Ni<sub>2</sub>CuIn<sub>2</sub>(10-10) surface (P-3m1, no. 164), film 10.7 angstroms in thickness by DFT-HSE06 -> electronic DOS in a window of about ±0.2 eV centered on the Fermi energy 0.344 states/eV per atom
Mg<sub>3</sub>Y<sub>3</sub>Ir<sub>2</sub>Au(10-10) surface (P-62m, no. 189), film 12.7 angstroms in thickness by DFT-PBEsol -> electronic DOS in a window of about ±0.2 eV centered on the Fermi energy 0.641 states/eV per atom
Cs<sub>2</sub>TaBr<sub>6</sub>(110) surface (Fm-3m, no. 225), film 11.3 angstroms in thickness by rev-vdW-DF2 -> electronic DOS in a window of about ±0.2 eV centered on the Fermi energy 1.268 states/eV per atom
titanium (Ti) (R-3m, no. 166) by optB86b-vdW -> electronic DOS in a window of about ±0.2 eV centered on the Fermi energy 1.282 states/eV per atom, ⟨v<sub>F</sub>⟩ 2.661 10⁵ m/s
Ru<sub>5</sub>Ni(10-10) surface (R32, no. 155), film 4.0 angstroms in thickness by DFT-r2SCAN -> electronic DOS in a window of about ±0.2 eV centered on the Fermi energy 1.381 states/eV per atom
Pt3AuZn4 (P4/mmm), (110) surface, 10.1 Å film by r2SCAN+SOC (remark: doubtful) -> electronic DOS in a window of about ±0.2 eV centered on the Fermi energy 0.378 states/eV per atom
Hf<sub>2</sub>SiAsTe<sub>2</sub> (P-4m2, no. 115), two-dimensional crystal, layer count 2 by r2SCAN+D3(BJ) -> electronic DOS in a window of about ±0.2 eV centered on the Fermi energy 0.206 states/eV per atom
Fe<sub>2</sub>CuAl<sub>3</sub>, slab cut parallel to the (110) plane, thickness ≈ 8 Å, Mn substituted for the outermost Cu by HSE12s -> electronic DOS in a window of about ±0.2 eV centered on the Fermi energy 0.220 states/eV per atom, spin polarization ratio near the Fermi energy -1.48 %, largest local magnetic moment (spin contribution) 4.149 Bohr magnetons
Hf2Ni4ZnAl (P-3m1), (10-10) surface, 7.0 Å film by r2SCAN+rVV10 -> electronic DOS in a window of about ±0.2 eV centered on the Fermi energy 0.545 states/eV per atom
LaIr<sub>2</sub>B<sub>2</sub>C(100) surface (I4/mmm, no. 139), film 9.6 angstroms in thickness by DFT-HSE06 -> electronic DOS in a window of about ±0.2 eV centered on the Fermi energy 0.247 states/eV per atom
In<sub>5</sub>Sn<sub>2</sub>Bi<sub>4</sub>(001) surface (P2/m, no. 10), film 11.0 angstroms in thickness by WC (remark: doubtful) -> electronic DOS in a window of about ±0.2 eV centered on the Fermi energy 0.478 states/eV per atom
Co4PtNi2 (R3m), (11-20) surface, 6.4 Å film by DFT-r2SCAN (remark: doubtful: the k-mesh, or the interpolation on it, may be too coarse) -> electronic DOS in a window of about ±0.2 eV centered on the Fermi energy 0.815 states/eV per atom
ScPt<sub>2</sub>Zn(11-20) surface (P6<sub>3</sub>/mmc, no. 194), film 10.6 angstroms in thickness by r2SCAN+SOC -> electronic DOS in a window of about ±0.2 eV centered on the Fermi energy 0.465 states/eV per atom
HfPt2 (I4/mmm), (100) surface, 8.6 Å film by DFT-HSE06 -> electronic DOS in a window of about ±0.2 eV centered on the Fermi energy 0.351 states/eV per atom
La2Cu2O5 (Pbam), (010) surface, 5.2 Å film by DFT-HSE06 -> electronic DOS in a window of about ±0.2 eV centered on the Fermi energy 0.196 states/eV per atom
Ti<sub>7</sub>Rh(100) surface (Immm, no. 71), film 7.7 angstroms in thickness by DFT (LDA) -> electronic DOS in a window of about ±0.2 eV centered on the Fermi energy 1.506 states/eV per atom
BaAg3Sb2 (C2/m), (110) surface, 13.2 Å film by mBEEF -> electronic DOS in a window of about ±0.2 eV centered on the Fermi energy 0.193 states/eV per atom
L10 CoNi(110) surface, film 6.9 angstroms in thickness by DFT-PBEsol -> electronic DOS in a window of about ±0.2 eV centered on the Fermi energy 1.323 states/eV per atom, spin polarization ratio near the Fermi energy -76.36 %, largest local magnetic moment (spin contribution) 1.847 Bohr magnetons
sodium ozonide (NaO<sub>3</sub>) (Imm2, no. 44), (010) surface, film 13.5 angstroms in thickness by DFT-PBEsol -> electronic DOS in a window of about ±0.2 eV centered on the Fermi energy 0.366 states/eV per atom
La2Ni3 (Cmce), (110) surface, 4.4 Å film by vdW-DF -> electronic DOS in a window of about ±0.2 eV centered on the Fermi energy 0.970 states/eV per atom
Sc<sub>3</sub>NiZn<sub>2</sub> (P4/mmm, no. 123) by HISS -> electronic DOS in a window of about ±0.2 eV centered on the Fermi energy 0.492 states/eV per atom
Ca<sub>3</sub>Ir<sub>2</sub>B(100) surface (C2/c, no. 15), film 4.5 angstroms in thickness by DFT-PBEsol -> electronic DOS in a window of about ±0.2 eV centered on the Fermi energy 0.451 states/eV per atom
PtAgCu<sub>2</sub>(100) surface (I4/mmm, no. 139), film 8.0 angstroms in thickness by DFT-r2SCAN (remark: doubtful) -> electronic DOS in a window of about ±0.2 eV centered on the Fermi energy 0.356 states/eV per atom
Fe<sub>2</sub>CoNi<sub>2</sub> (R-3m, no. 166) by BEEF-vdW -> electronic DOS in a window of about ±0.2 eV centered on the Fermi energy 1.089 states/eV per atom, spin polarization ratio near the Fermi energy -71.46 %, largest local magnetic moment (spin contribution) 2.567 Bohr magnetons
Ge2Te3 (R-3m), sheet, 1 layer by r2SCAN+rVV10 -> electronic DOS in a window of about ±0.2 eV centered on the Fermi energy 0.552 states/eV per atom
Ni2CuAl4 (R3m) by DFT-HSE06 -> electronic DOS in a window of about ±0.2 eV centered on the Fermi energy 0.302 states/eV per atom
Pt<sub>4</sub>PdCu<sub>4</sub> (I4/mmm, no. 139) by TM -> electronic DOS in a window of about ±0.2 eV centered on the Fermi energy 0.688 states/eV per atom
ordered Mg<sub>2</sub>In<sub>2.5</sub>Ga<sub>0.5</sub>, slab cut parallel to the (001) plane, thickness ≈ 14 Å, indices referred to the ordered cell by DFT (LDA) (remark: doubtful) -> electronic DOS in a window of about ±0.2 eV centered on the Fermi energy 0.379 states/eV per atom
Hf3Si2 (P4/mbm), (100) surface, 14.0 Å film by DFT-HSE06 -> electronic DOS in a window of about ±0.2 eV centered on the Fermi energy 0.516 states/eV per atom
ScAu<sub>2</sub>AgGa<sub>2</sub>(11-20) surface (P-3m1, no. 164), film 8.9 angstroms in thickness by SOGGA -> electronic DOS in a window of about ±0.2 eV centered on the Fermi energy 0.530 states/eV per atom
MgYAu<sub>2</sub>Zn<sub>2</sub>(11-20) surface (P-3m1, no. 164), film 4.4 angstroms in thickness by DFT-PBEsol -> electronic DOS in a window of about ±0.2 eV centered on the Fermi energy 0.707 states/eV per atom
TiNi<sub>3</sub>Zn<sub>2</sub>(10-10) surface (P-3m1, no. 164), film 7.1 angstroms in thickness by DFT-PBEsol -> electronic DOS in a window of about ±0.2 eV centered on the Fermi energy 0.783 states/eV per atom